Simulation summary

According to BEEF-vdW, Mo4 Sc3 (space group I4/mmm) has a density of states N(E) averaged over approximately EF ± 0.2 eV of 0.991 states/eV per atom. At the PBEsol+D3 level, Au1 Ba1 Mg2 (space group Cmcm) shows a density of states N(E) averaged over approximately EF ± 0.2 eV of 0.565 states/eV per atom. At the DFT-PBEsol level, the (0001) surface of Pt2NiCu9 (space group P-3m1) (6.3 Å film) shows a density of states N(E) averaged over approximately EF ± 0.2 eV of 0.557 states/eV per atom. At the DFT-PBEsol level, an As4 Sc5 Se1(010) slab (space group Immm) (10.8 Å thick film) shows a density of states N(E) averaged over approximately EF ± 0.2 eV of 0.244 states/eV per atom. At the DFT-r2SCAN level, a two-dimensional crystal of Re1 Se4 W1 (space group Pmmn) (2 layers thick) shows a density of states N(E) averaged over approximately EF ± 0.2 eV of 0.420 states/eV per atom. At the mBEEF level, a Ca4 P1 Sn1(101) slab (space group P4/mmm) (16.4 Å thick film) shows a density of states N(E) averaged over approximately EF ± 0.2 eV of 0.356 states/eV per atom. At the DFT-r2SCAN level, V2 W7 (space group P-3m1) shows a density of states N(E) averaged over approximately EF ± 0.2 eV of 0.392 states/eV per atom. According to BLYP+SOC, a (001) slab of MnSi2 (manganese disilicide) (space group I4/mmm) (14.6 Å thick film) has a density of states N(E) averaged over approximately EF ± 0.2 eV of 0.517 states/eV per atom, a maximum site-projected spin moment of 0.921 Bohr magnetons and a maximum absolute m_orb over all atomic sites of 0.001 Bohr magnetons. According to DFT-r2SCAN, a Ca1 Cu2 P2(100) slab (space group P4/nmm) (7.9 Å thick film) has a density of states N(E) averaged over approximately EF ± 0.2 eV of 0.471 states/eV per atom. At the DFT-PBEsol level, a C6 Hf2 Nb3 Ti1(100) slab (space group C2/m) (9.5 Å thick film) (remark: doubtful) shows a density of states N(E) averaged over approximately EF ± 0.2 eV of 0.411 states/eV per atom. At the DFT-r2SCAN level, the (101) surface of Nb5Cr4Fe (space group P4/mmm) (9.0 Å film) shows a density of states N(E) averaged over approximately EF ± 0.2 eV of 0.861 states/eV per atom, a spin polarization around the Fermi energy of -20.04 % and a maximum site-projected spin moment of 3.601 Bohr magnetons. According to DFT-r2SCAN, an Au1 Nb1 Rh1(110) slab (space group I4mm) (7.1 Å thick film) has a density of states N(E) averaged over approximately EF ± 0.2 eV of 0.711 states/eV per atom. At the DFT-r2SCAN level, the (110) surface of Zr2VN2 (space group C2/m) (4.1 Å film) shows a density of states N(E) averaged over approximately EF ± 0.2 eV of 0.531 states/eV per atom. At the HSEsol level, a Ni8 Pt1(100) slab (space group I4/mmm) (7.5 Å thick film) (remark: doubtful: the cells may be in different spin or electronic states, so their differences needn't come from the stated change) shows a density of states N(E) averaged over approximately EF ± 0.2 eV of 0.253 states/eV per atom, a spin polarization around the Fermi energy of 8.01 % and a maximum site-projected spin moment of 1.180 Bohr magnetons. According to optB88-vdW, an Al1 Ge1 Pt4 Sc2(010) slab (space group Amm2) (7.0 Å thick film) has a density of states N(E) averaged over approximately EF ± 0.2 eV of 0.451 states/eV per atom. At the DFT-HSE06 level, Au1 Ga2 Rh1 Sr1 (space group P4/nmm) shows a density of states N(E) averaged over approximately EF ± 0.2 eV of 0.374 states/eV per atom. According to DFT-r2SCAN, D019 MoIr3 has a density of states N(E) averaged over approximately EF ± 0.2 eV of 0.572 states/eV per atom. At the DFT-HSE06 level, a Co3 Hf2 Zr1(110) slab (space group P4/mmm) (4.4 Å thick film) shows a density of states N(E) averaged over approximately EF ± 0.2 eV of 0.520 states/eV per atom, a spin polarization around the Fermi energy of -33.77 % and a maximum site-projected spin moment of 1.491 Bohr magnetons. At the r2SCAN+SOC level, Nb1 Pt2 (space group Immm) shows a density of states N(E) averaged over approximately EF ± 0.2 eV of 0.536 states/eV per atom and a Fermi velocity averaged over the Fermi surface of 6.051 10⁵ m/s. At the HISS level, a C1 O2 Ti6(001) slab (space group Pnnm) (4.4 Å thick film) shows a density of states N(E) averaged over approximately EF ± 0.2 eV of 0.493 states/eV per atom. According to DFT-r2SCAN, the (010) surface of CrCo5 (space group Amm2) (7.4 Å film) (remark: doubtful) has a density of states N(E) averaged over approximately EF ± 0.2 eV of 0.873 states/eV per atom, a spin polarization around the Fermi energy of -53.49 % and a maximum site-projected spin moment of 3.138 Bohr magnetons. At the WC level, Ca1 Ga1 Zn3 (space group I4mm) shows a density of states N(E) averaged over approximately EF ± 0.2 eV of 0.411 states/eV per atom. At the DFT-r2SCAN level, a B1 Hf2 N1(001) slab (space group Cmcm) (9.5 Å thick film) shows a density of states N(E) averaged over approximately EF ± 0.2 eV of 0.436 states/eV per atom. At the SOGGA level, a Sc2 Se1(10-10) slab (space group P6_3/mmc) (9.2 Å thick film) shows a density of states N(E) averaged over approximately EF ± 0.2 eV of 1.134 states/eV per atom. According to DFT (LDA), a two-dimensional crystal of Hf1 Se1 Te1 (space group C2/m) (2 layers thick) has a density of states N(E) averaged over approximately EF ± 0.2 eV of 0.146 states/eV per atom. At the DFT-HSE06 level, the (001) surface of PdCu2 (space group I4/mmm) (4.5 Å film) shows a density of states N(E) averaged over approximately EF ± 0.2 eV of 0.234 states/eV per atom. According to PBEsol+SOC, Ni1 Sb2 U1 (space group P4/nmm) (remark: doubtful) has a density of states N(E) averaged over approximately EF ± 0.2 eV of 1.643 states/eV per atom, a maximum site-projected spin moment of 1.157 Bohr magnetons and a maximum absolute m_orb over all atomic sites of 1.785 Bohr magnetons. According to DFT-PBEsol, the (100) surface of UBiTe (space group P4/nmm) (6.5 Å film) has a density of states N(E) averaged over approximately EF ± 0.2 eV of 2.371 states/eV per atom, a spin polarization around the Fermi energy of 95.94 % and a maximum site-projected spin moment of 2.312 Bohr magnetons. According to HSEsol, a Ge1 Ni3 Pd1 Si1(11-20) slab (space group P3m1) (5.9 Å thick film) has a density of states N(E) averaged over approximately EF ± 0.2 eV of 0.460 states/eV per atom. According to r2SCAN+SOC, a Mo1 Nb1 W3(010) slab (space group Fmm2) (9.0 Å thick film) has a density of states N(E) averaged over approximately EF ± 0.2 eV of 0.741 states/eV per atom. According to HLE17, the (001) surface of Pt3Ge2Si2 (space group C2/m) (14.9 Å film) has a density of states N(E) averaged over approximately EF ± 0.2 eV of 0.400 states/eV per atom. According to DFT-HSE06, a Hf1 N4 Ti1 Zr2(110) slab (space group P4mm) (4.5 Å thick film) has a density of states N(E) averaged over approximately EF ± 0.2 eV of 0.384 states/eV per atom.